DFT results

At the HSE level, InI (Cmcm) shows a calculated band gap of 1.31 eV.
According to GGA-PBEsol, diamond (C) has a calculated band gap of 4.04 eV. Experimentally, it has a band gap of 5.33 eV (diamond, indirect).